compound	space group	case	functional	remark	result
(0001) face of 4H-SiC with one hydrogen atom bonded to every surface silicon atom	-	etch step (*C)3SiF + HF(g) + H2O(g) → (*C)2SiF2 + *CH + H2O(g) (HF breaking the Si-C back bond, with H2O as the proton's relay), computational cell spanning 0.98 nm² in the surface plane	r2SCAN+rVV10	on the hexagonally stacked one of this polytype's two terraces; the saddle covers only part of the step	ΔZPE‡ (relative to the adsorbed state) -0.06 eV; ZPE correction to ETS (referenced to the separated reactants) 0.09 eV
amorphous HfO2 with 6.7 OH per nm²	-	reaction GeH4 → GeH3* + H* (with the H going to the surface's O), 1.19 nm² cell	r2SCAN+rVV10	not checked against measurements; one patch of a glass that a learned potential made; other bonds change too	reaction energy from the separated reactants to the adsorbed products 0.33 eV
C dangling-bond center (C occupying an outermost-layer Si site, three back bonds to C) near the interface in model 4 of SiO₂ on the (0001) and (000-1) faces of 4H-SiC	-	0.9 Å into the 4H-SiC from interface 1, the Si face, (0001), of 4H-SiC against SiO2, total charge 0, reaction: C• + H2O → C-OH + H	HSE06 + transition-state theory with a kT/h prefactor	one path at one site in one model; not checked against measurements	log10 of the ZPE-corrected forward rate constant in s⁻¹ at 125 °C -14.2; log10 of the ZPE-corrected forward rate constant in s⁻¹ at 400 °C -2.9; log10(k_rev/s⁻¹) with zero-point energy correction at 125 °C 1.8; log10(k_rev/s⁻¹) with zero-point energy correction at 400 °C 6.6
single Ru atom on freestanding monolayer 1H-MoSe₂ with a V_Mo defect	-	adsorbed state, relaxed	r2SCAN+rVV10	-	electrons lost by Ru according to Bader charge analysis 0.34 e; Hirshfeld moment on Ru 0.00 Bohr magnetons; total spin moment M_tot 0 Bohr magnetons; closest Ru–Se distance 2.42 Å; closest Ru–Mo distance 3.08 Å
beta-Si₃N₄	P6₃/m	defect pair of Ge replacing Si and a vacancy on the N sublattice (GeSi–VN), N site in a shell of 3 Si, mean radius 1.74 Å, charge states -2 and -3 with net moments of 1 μB and 0 μB respectively, the -2 state being metastable	HSE06 + one-dimensional multiphonon theory	it has rearranged away from the named sites; other routes probably dominate; the repulsion is overstated; such values missed their lab check badly, and real capture can be far faster	direct non-radiative multiphonon capture cross-section for electrons at room temperature, defect initially in charge state -2 1.4e-23 cm²; direct non-radiative multiphonon capture cross-section for electrons at 450 K, defect initially in charge state -2 1e-22 cm²; direct multiphonon electron capture coefficient at room temperature for the defect in charge state -2 1.9e-16 cm³/s; thermal activation energy of σn near 300 K, electron capture at q = -2 0.14 eV
non-crystalline In-Ga oxide of metal composition In:Ga = 1:2	-	Ga atom (bonded to 4 O; 2.71 Å from the defect) at interstitial H (charge +1; as a hydroxyl; nearest metals Ga at 2.4 Å, Ga at 2.4 Å, Ga at 2.7 Å, Ga at 2.8 Å and Ga at 3.0 Å)	HSE06 on r2SCAN geometries	such values missed their lab check; a learned potential made the glass; includes a lasting rearrangement of the glass	⁷¹Ga quadrupole coupling C_Q (eQV_zz/h) -12.7 MHz
amorphous multicomponent oxide with In, Ga and Zn cations in a mole ratio of 1:3:2	-	12 O atoms (those within 4 Å of the defect) at an O vacancy (charge 0; the missing O was bonded to 3 Ga; nearest metals Ga at 1.4 Å, Ga at 1.7 Å, Ga at 2.1 Å, Ga at 3.5 Å and Ga at 3.5 Å)	DFT-r2SCAN	not checked against measurements; a learned potential made the glass	average O 1s XPS binding-energy shift (initial-state approximation, referenced to the same atoms without the defect) 0.04 eV
interstitial H near the a-SiO₂/a-InGaZnO₄ interface	-	on the a-SiO₂ side, 0.3 Å from interface 2, bonds: 1 O at charge +1, 1 In and 1 Zn at charge -1	TASK	one site in one model; one charge is only metastable; its depth differs with its charge; the same calculation in HSE06 missed its lab check	+1/-1 trap level above the valence band edge of amorphous InGaZnO₄ 2.50 eV
the aqueous oxidation of the Si-Si bond of SiHF-Si on an edge of a ten-atom cage cut from silicon and capped with H, as on a (100) face (a cluster model of silicon) by HO2⁻	-	3 further explicit waters, etchant at 1 mol/L, multistep oxidation	ωB97M-V/SMD//B3LYP-D4	this method missed its lab check	ΔG‡ component at 25 °C from the electronic energy in vacuum 21.3 kJ mol⁻¹; implicit-solvent correction to the activation free energy at 25 °C 8.3 kJ mol⁻¹; vibrational zero-point term in the activation Gibbs energy at T = 25 °C -3.3 kJ mol⁻¹; ΔH‡_thermal (25 °C, excl. ZPE) -2.2 kJ mol⁻¹; entropy term (-TΔS) of the free energy barrier at 25 °C 4.9 kJ mol⁻¹
O-vacancy defect in an a-Ga-Zn-O film composition of Ga:Zn = 1:2 (atomic)	-	sample #2 (156 atoms), Fermi level at the CBM, relative to ½O₂	HSE06 (relaxed in HSE06)	a learned potential made the glass; not checked against measurements	formation energy E^f[X^q] of the lowest-energy site, q = +2 2.73 eV
W solute at the Σ11 (332)/[1-10] symmetrical tilt grain boundary of bcc Mo	-	on a Mo site at a distance of 2.5 Å from the grain boundary plane, 1 solute atom per 0.93 nm² of boundary	DFT-r2SCAN	this method missed its lab check	ΔE_seg (bulk Mo substitutional reference, negative = exothermic segregation) 0.08 eV
gas-phase dissociation ZnMe(OEt) → ZnMe + OEt	-	-	CCSD(T)//ωB97X-D3(BJ)	not checked against measurements; a structure keeps a stray imaginary mode	ΔE_diss(0 K) 3.93 eV
gaseous RhO3⁺	-	triplet, cation of: rhodium trioxide	ωB97X-D3(BJ)	a ground state's spin is unsure	zero-point vibrational energy (ZPVE) 0.178 eV
gas-phase reaction SiH2(NEt2)2 + H2O → SiH(NEt2)2(OH) + H2	-	-	PBE0-D3(BJ)	-	molar enthalpy of reaction, Δ_rH_m, at 298 K -94.2 kJ mol⁻¹; entropy change of the reaction at 298 K and 1 bar -34 J/(mol K)
clean (100)-oriented TiN surface	-	MoF6 adsorbed on a full inhibitor layer of pyridine (bound by pyridine → C5H4N* + ½ H2; 4.5 per nm²), at a gas pressure of 10 Pa, in a 1.78 nm² simulation cell	transition-state theory on optB88-vdW//r2SCAN+rVV10	not checked against measurements; each molecule is taken to wait as the bound ion; its electronic state is in doubt; the adsorbed precursor is ionized, so this holds only at about one per cell; with estimated vibrations	log10 of the fractional coverage of physisorbed or chemisorbed intact molecules in equilibrium with the gas at 400 °C, not counting reactions 0.0
Al(CH₃)₃ adsorbed on the Ru(10-11) surface	-	-	rev-vdW-DF2	this method missed its lab check; some starts fell apart, so it may be short-lived	adsorption energy ΔE_ads (exothermic negative) -2.31 eV; E_form (ref. Al(s), CH₄(g), H₂(g)) -0.30 eV